According to r2SCAN+rVV10//rev-vdW-DF2, solid Zn2(C6H12NS2)4 (C6H12NS2 has SMILES CCN(C(=S)[S-])C(C)C) (2 formula units per primitive cell of the P21/c molecular crystal) (remark: the same calculation in rev-vdW-DF2 missed its lab check on differences between like compounds; melting and decomposition are ignored) has a decimal logarithm of the saturated vapour pressure in Pa at 200 °C of 0.4, a decimal logarithm of the saturated vapour pressure in Pa at 250 °C of 2.1 and a decimal logarithm of the saturated vapour pressure in Pa at 300 °C of 3.5.
According to LAK on r2SCAN geometries, P4̅m2 InAlP2 with O at 3.4×10²⁰ cm⁻³ on 1.56% of P sites (ordered alloy phase, periodic dopants in the neutral charge state, undoped r2SCAN lattice vectors, spin-orbit effects omitted) (remark: not checked against measurements) has a CBM weight on O of 0.3 % and an exchange splitting of the conduction band minimum (minority minus majority spin) of 0.004 eV.
According to ωB97M-V/SMD//B3LYP-D4, the aqueous cleavage of the Ge-Ge bond of Ge(GeH3)(OH)F-GeH3 (a cluster model of germanium) by water (3 further explicit waters, in pure water, associative path) (remark: this method missed its lab check; in ωB97M-V/SMD it lies below a neighboring minimum, so is no barrier from that side) has a Gibbs activation energy ΔG‡ of TS1 measured from the separate reactants (2 H transfers with formation of the Ge-O bond, 25 °C) of 68.6 kJ mol⁻¹ and a free energy of the H-transfer transition state TS3 relative to the isolated reactants at 25 °C of 128.7 kJ mol⁻¹.
According to harmonic transition-state theory on rev-vdW-DF2, the reaction SiCH3* + H* → CH4* + Si* on Sc/Si-terminated ScSi(010) (axes c < a < b) (remark: this method missed its lab check on barriers; only an estimate, as no saddle converged) has a base-10 logarithm of the per-site forward rate constant in s⁻¹ at 200 °C and unit coverages of 2.0, a base-10 logarithm of the per-site forward rate constant in s⁻¹ at 300 °C and unit coverages of 4.0, a base-10 logarithm of the per-site forward rate constant in s⁻¹ at 400 °C and unit coverages of 5.4 and a log10 of the site-normalized backward rate constant in s⁻¹ at unit coverages, 300 °C of 0.1.
According to RPBE on rescaled rev-vdW-DF2 geometries, one rhodium atom incorporated on the nickel sublattice of NiAl at 4.3 Å below the aluminum-terminated (100) face (remark: the same calculation in rev-vdW-DF2 missed its lab check on pure metals; the clean slab may be magnetic) has a formation energy of substitutional Rh on the Ni site, referenced to solid Rh and ferromagnetic solid Ni of -0.69 eV.
According to optB88-vdW//rev-vdW-DF2, the elementary step Si3H8* + I* → SiH3SiH2SiH2* + HI* on hexagonal MoSi2(10-11) with Si termination (remark: the same calculation in rev-vdW-DF2 missed its lab check; the surface itself rearranges; the barrier may be too low, as DFT didn't follow the whole path) has an activation energy E_a (reference: reactants adsorbed separately) of 1.33 eV.
According to r2SCAN with HSE06 band edges + a polaron self-interaction correction, Li on Al's site in rhombohedral LaAlO3 in R-3c (remark: a charge may not be stable; such peaks were too low in GaN) has a PL band maximum ħω_max for radiative capture of a CBM electron in charge state -1 of 3.28 eV.
At the DFT (PBEsol) level, the band of the Si-H stretch of SiH bonded to Ge and two Si (one mode per cell) beside the reacting site before the step SiH2Cl2(g) → SiH2Cl* + Cl* (at two bonded surface atoms (bare Si and bare Ge)) on Si(110) slab with H atoms on the remaining surface sites (cell area 1.3 nm²) shows a ⟨d⟩ of the stretching bonds of 1.512 Å.
At the r2SCAN meta-GGA level, an O atom (bonded to 1 In and 2 Ga; 3.16 Å from the defect) at an O vacancy holding one H (charge +1; as H on metal; the missing O was bonded to 1 In, 2 Ga and 1 Zn; nearest metals Ga at 2.0 Å, Zn at 2.1 Å, In at 2.3 Å, Ga at 2.4 Å and Ga at 3.4 Å) in amorphous multicomponent oxide with In, Ga and Zn cations in a mole ratio of 2:3:1 (remark: such values missed their lab check; a learned potential made the glass; includes a lasting rearrangement of the glass) shows a ¹⁷O QCC (C_Q) of 5.37 MHz and a quadrupole asymmetry parameter η of 0.63.
According to r2SCAN on r2SCAN+rVV10 geometries, a Cl atom (bonded to Al; one of 2 alike) of intact adsorbed AlCl3 on F-terminated m-HfO2(-111) (18.3 F nm⁻²) (areal coverage of 0.76 per square nanometer) (remark: the surface is metastable, as it has a lower form; a bond of the surface opens) has a ground-state QTAIM charge of Cl of -0.78 e, a Bader charge on Cl in the core-hole state, including the charge of the hole of 0.06 e and a Bader electrons gained by the adsorbate upon core-hole creation (overestimates the charge transfer) of 0.09.
According to RPBE//rev-vdW-DF2, MoO2(C5H7O2)2 on the Mo(321) surface precovered with 16.2 B per nm² (1.67 nm² cell, acac: acetylacetonate) (remark: the same calculation in rev-vdW-DF2 missed its lab check on clean surfaces) has an E_ad (negative = bound) of -1.27 eV.
At the HSE06 ΔSCF on r2SCAN geometries level, the nearest metal to an H on metal at an O vacancy holding two H (charge 0) in amorphous multicomponent oxide with In, Ga and Zn cations in a mole ratio of 2:1:3 (remark: not checked against measurements; a learned potential made the glass) shows a Zn 2p ⟨ΔE_b⟩ over 6 Zn sites (zero at the mean Zn binding energy of the film without defects) of 0.26 eV, a ΔE_B(Zn 2p) relative to the Zn average in the defect-free film (minimum of 6 Zn sites) of -0.22 eV, a highest zinc 2p binding-energy shift among the 6 sites occupied by zinc, with that element's mean in the defect-free film taken as zero of 1.04 eV and a 1-standard-deviation spread of the Zn 2p XPS chemical shift over the 6 sites at which that atom is zinc of 0.50 eV.